First-principles data

| Formula | Case | Method | Remark | Result |
|---|---|---|---|---|
| a-InGaO (In:Ga = 1:5) | O atom (bonded to 3 Ga; 3.65 Å from the defect) at an O vacancy (charge 0; the missing O was bonded to 1 In and 2 Ga; nearest metals Ga at 1.6 Å, Ga at 2.1 Å, In at 2.2 Å, Ga at 3.0 Å and Ga at 3.3 Å) | r2SCAN | such values missed their lab check; a learned potential made the glass | electric quadrupole coupling constant C_Q of the O-17 nucleus 4.58 MHz; quadrupolar asymmetry 0.77 |
| amorphous In-Ga-Zn oxide (In:Ga:Zn = 3:2:1) | O atom (bonded to 1 In and 2 Ga; 2.99 Å from the defect) at an O vacancy with two H 2.1 and 4.1 Å away (charge +2; as one H on metal and a hydroxyl; the missing O was bonded to 1 In and 2 Ga; the metals nearest to the vacant site are Ga at 2.4 Å, In at 2.5 Å, Ga at 2.6 Å, In at 3.2 Å and In at 3.3 Å) | r2SCAN | such values missed their lab check; a learned potential made the glass | electric quadrupole coupling constant C_Q of the O-17 nucleus 5.60 MHz; quadrupolar asymmetry 0.47 |
| a-GaZnO (Ga:Zn = 2:1) | O atom (bonded to 3 Ga at 1.83 to 1.99 Å), pristine, quenched model 4 | LAK on r²SCAN geometries | such values missed their lab check; a learned potential made the glass | electric quadrupole coupling constant C_Q of the O-17 nucleus 5.28 MHz |
| amorphous In-Ga-Zn oxide (In:Ga:Zn = 2:3:1) | O atom (bonded to 2 In and 1 Ga; to 3 In and 1 Ga without the defect; 3.43 Å from the defect) at interstitial H (charge -1; as a hydroxyl; nearest metals In at 2.6 Å, Ga at 2.6 Å, In at 2.7 Å, Ga at 2.8 Å and In at 2.8 Å) | LAK on r²SCAN geometries | such values missed their lab check; a learned potential made the glass; metals trap two of the electrons, and in HSE06 such forms are almost never as stable as charge +1; includes a lasting rearrangement of the glass | electric quadrupole coupling constant C_Q of the O-17 nucleus 4.97 MHz |
| a-InZnO (In:Zn = 1:2) | O atom (bonded to 3 In; to 2 In and 2 Zn without the defect; 1.76 Å from the defect) at an O vacancy with two H 4.3 Å away (charge 0; as two H on metals; the missing O was bonded to 4 In; the metals nearest to the vacant site are In at 2.2 Å, In at 2.7 Å, In at 2.7 Å, In at 2.9 Å and Zn at 3.0 Å) | LAK on r²SCAN geometries | such values missed their lab check; a learned potential made the glass; includes a lasting rearrangement of the glass | electric quadrupole coupling constant C_Q of the O-17 nucleus 4.13 MHz |
| a-InZnO (In:Zn = 1:5) | O atom (bonded to 1 In and 3 Zn; to 4 Zn without the defect; 1.91 Å from the defect) at interstitial H (charge -1; as a hydroxyl; nearest metals Zn at 2.3 Å, Zn at 2.3 Å, Zn at 2.6 Å, In at 2.6 Å and In at 2.6 Å) | LAK on r²SCAN geometries | such values missed their lab check; a learned potential made the glass; metals trap two of the electrons, and in HSE06 such forms are almost never as stable as charge +1 | electric quadrupole coupling constant C_Q of the O-17 nucleus -2.19 MHz |
| amorphous Ga-Zn oxide (Ga:Zn = 5:1) | O atom (bonded to 3 Ga; 3.64 Å from the defect) at an O vacancy holding two H (charge +2; as one H on metal and a hydroxyl; the missing O was bonded to 2 Ga and 1 Zn; nearest metals Ga at 1.8 Å, Ga at 2.1 Å, Zn at 2.5 Å, Ga at 2.9 Å and Ga at 3.1 Å) | r2SCAN | such values missed their lab check; a learned potential made the glass | electric quadrupole coupling constant C_Q of the O-17 nucleus 5.47 MHz; quadrupolar asymmetry 0.39 |
| amorphous mixed oxide of indium, gallium and zinc in the atomic proportions 2:1:3 | O atom (neighbours In at 2.15 Å (which has 6 O), In at 2.15 Å (6 O), In at 2.18 Å (5 O), In at 2.19 Å (5 O); 2.98 Å from the defect) at an O vacancy holding one H (charge +1; as H on metal; the missing O was bonded to 2 In and 2 Zn; nearest metals Zn at 2.0 Å, In at 2.3 Å, In at 2.3 Å, Zn at 3.0 Å and Zn at 3.1 Å) | r2SCAN | such values missed their lab check; a learned potential made the glass | electric quadrupole coupling constant C_Q of the O-17 nucleus 1.93 MHz; quadrupolar asymmetry 0.80 |
| a-InGaO (In:Ga = 1:1) | O atom (bonded to 2 In and 1 Ga; 2.60 Å from the defect) at an O vacancy with one H 3.0 Å away (charge +1; as H on metal; the missing O was bonded to 2 In and 2 Ga; the metals nearest to the vacant site are In at 2.2 Å, Ga at 2.4 Å, Ga at 2.4 Å, In at 2.8 Å and Ga at 3.4 Å) | LAK on r²SCAN geometries | such values missed their lab check; a learned potential made the glass | electric quadrupole coupling constant C_Q of the O-17 nucleus 5.27 MHz |
| amorphous mixed oxide of indium, gallium and zinc in the atomic proportions 1:2:1 | O atom (bonded to 1 In and 3 Zn at 1.92 to 2.18 Å), pristine, quenched model 7 | LAK on r²SCAN geometries | such values missed their lab check; a learned potential made the glass | electric quadrupole coupling constant C_Q of the O-17 nucleus -2.36 MHz |
| a-GaZnO (Ga:Zn = 1:5) | O atom (bonded to 1 Ga and 2 Zn; 1.67 Å from the defect) at interstitial H (charge +1; as a hydroxyl; nearest metals Zn at 2.5 Å, Ga at 2.5 Å, Zn at 2.5 Å, Zn at 2.6 Å and Zn at 2.7 Å) | r2SCAN | such values missed their lab check; a learned potential made the glass | electric quadrupole coupling constant C_Q of the O-17 nucleus 4.37 MHz; quadrupolar asymmetry 0.78 |
| a-InGaO (In:Ga = 3:1) | O atom (bonded to 4 In; 3.86 Å from the defect) at an O vacancy (charge 0; the missing O was bonded to 4 In; nearest metals In at 1.7 Å, In at 2.3 Å, In at 2.6 Å, In at 2.7 Å and Ga at 2.9 Å) | HSE06 on r²SCAN geometries | such values missed their lab check; a learned potential made the glass; it may ionize in a larger cell | electric quadrupole coupling constant C_Q of the O-17 nucleus 3.23 MHz |
| a-InZnO (In:Zn = 2:1) | O atom (bonded to 4 In; 2.98 Å from the defect) at interstitial H (charge +1; as a hydroxyl; nearest metals In at 2.5 Å, In at 2.6 Å, Zn at 2.7 Å, In at 2.8 Å and Zn at 2.9 Å) | r2SCAN | such values missed their lab check; a learned potential made the glass | electric quadrupole coupling constant C_Q of the O-17 nucleus 3.82 MHz; quadrupolar asymmetry 0.19 |
| amorphous mixed oxide of indium, gallium and zinc in the atomic proportions 1:4:1 | O atom (bonded to 3 In; 3.48 Å from the defect) at an O vacancy holding one H (charge +1; as H on metal; the missing O was bonded to 3 Ga; nearest metals Ga at 1.7 Å, Ga at 1.9 Å, Ga at 2.4 Å, Ga at 3.6 Å and Ga at 3.8 Å) | HSE06 on r²SCAN geometries | such values missed their lab check; a learned potential made the glass | electric quadrupole coupling constant C_Q of the O-17 nucleus 5.20 MHz |
| amorphous mixed oxide of indium, gallium and zinc in the atomic proportions 3:1:1 | O atom (bonded to 1 In, 1 Ga and 1 Zn at 1.82 to 2.17 Å), pristine, quenched model 6 | LAK on r²SCAN geometries | such values missed their lab check; a learned potential made the glass | electric quadrupole coupling constant C_Q of the O-17 nucleus 4.42 MHz |
| amorphous Ga-Zn oxide (Ga:Zn = 1:1) | O atom (bonded to 2 Ga and 1 Zn; 2.97 Å from the defect) at an O vacancy holding one H (charge -1; as H on metal; the missing O was bonded to 2 Ga and 1 Zn; nearest metals Zn at 1.7 Å, Ga at 1.9 Å, Zn at 2.5 Å, Zn at 3.0 Å and Ga at 3.1 Å) | r2SCAN | such values missed their lab check; a learned potential made the glass; metals trap two of the electrons; includes a lasting rearrangement of the glass | electric quadrupole coupling constant C_Q of the O-17 nucleus 4.75 MHz; quadrupolar asymmetry 0.27 |
| amorphous mixed oxide of indium, gallium and zinc in the atomic proportions 5:1:6 | O atom (bonded to 3 In and 1 Zn; 3.20 Å from the defect) at an O vacancy holding one H (charge +1; as H on metal; the missing O was bonded to 4 Zn; nearest metals Zn at 1.9 Å, Zn at 1.9 Å, Zn at 1.9 Å, Zn at 2.2 Å and Ga at 3.4 Å) | r2SCAN | such values missed their lab check; a learned potential made the glass; the sign means little, as η is near 1 | electric quadrupole coupling constant C_Q of the O-17 nucleus -1.88 MHz; quadrupolar asymmetry 0.93 |
| a-InGaZnO4 | O atom (bonded to 2 In and 1 Zn; 2.93 Å from the defect) at an O vacancy holding one H (charge -1; as H on metal; the missing O was bonded to 3 In and 1 Zn; nearest metals In at 1.7 Å, Zn at 1.7 Å, In at 2.1 Å, In at 2.5 Å and Ga at 3.6 Å) | LAK on r²SCAN geometries | such values missed their lab check; a learned potential made the glass; it may ionize in a larger cell; metals trap two of the electrons, and in HSE06 such forms are almost never as stable as charge +1 | electric quadrupole coupling constant C_Q of the O-17 nucleus 4.88 MHz |
| a-InGaO (In:Ga = 2:1) | O atom (bonded to 4 In; 2.97 Å from the defect) at an O vacancy holding two H (charge +2; as one H on metal and a hydroxyl; the missing O was bonded to 2 In and 1 Ga; nearest metals Ga at 1.9 Å, In at 2.2 Å, In at 2.2 Å, In at 3.4 Å and In at 3.7 Å) | HSE06 on r²SCAN geometries | such values missed their lab check; a learned potential made the glass | electric quadrupole coupling constant C_Q of the O-17 nucleus -1.90 MHz |
| a-InZnO (In:Zn = 1:3) | O atom (bonded to 1 In and 3 Zn; 2.98 Å from the defect) at interstitial H (charge -1; as a hydroxyl; nearest metals Zn at 2.4 Å, Zn at 2.4 Å, Zn at 2.7 Å, Zn at 2.8 Å and Zn at 2.9 Å) | HSE06 on r²SCAN geometries | such values missed their lab check; a learned potential made the glass; it may ionize in a larger cell; metals trap two of the electrons, and in HSE06 such forms are almost never as stable as charge +1; includes a lasting rearrangement of the glass | electric quadrupole coupling constant C_Q of the O-17 nucleus -2.69 MHz |
| amorphous mixed oxide of indium, gallium and zinc in the atomic proportions 5:1:3 | O atom (bonded to 2 In and 2 Zn at 1.98 to 2.35 Å), pristine, quenched model 5 | LAK on r²SCAN geometries | such values missed their lab check; a learned potential made the glass | electric quadrupole coupling constant C_Q of the O-17 nucleus 2.64 MHz |
| a-InGaO (In:Ga = 1:2) | O atom (bonded to 3 Ga at 1.85 to 1.96 Å), pristine, quenched model 8 | LAK on r²SCAN geometries | such values missed their lab check; a learned potential made the glass | electric quadrupole coupling constant C_Q of the O-17 nucleus 5.00 MHz |
| amorphous mixed oxide of indium, gallium and zinc in the atomic proportions 1:1:4 | O atom (bonded to 1 In and 2 Zn; to 2 In and 2 Zn without the defect; 2.76 Å from the defect) at interstitial H (charge +1; as a hydroxyl; nearest metals Zn at 2.4 Å, In at 2.5 Å, Zn at 2.5 Å, In at 2.6 Å and Zn at 2.7 Å) | LAK on r²SCAN geometries | such values missed their lab check; a learned potential made the glass; includes a lasting rearrangement of the glass | electric quadrupole coupling constant C_Q of the O-17 nucleus 2.40 MHz |
| amorphous mixed oxide of indium, gallium and zinc in the atomic proportions 1:3:2 | O atom (bonded to 2 In, 1 Ga and 1 Zn; 3.43 Å from the defect) at an O vacancy (charge 0; the missing O was bonded to 2 In and 1 Ga; nearest metals In at 1.3 Å, In at 1.8 Å, Ga at 2.9 Å, Zn at 3.3 Å and Zn at 3.5 Å) | r2SCAN | such values missed their lab check; a learned potential made the glass | electric quadrupole coupling constant C_Q of the O-17 nucleus -2.75 MHz; quadrupolar asymmetry 0.49 |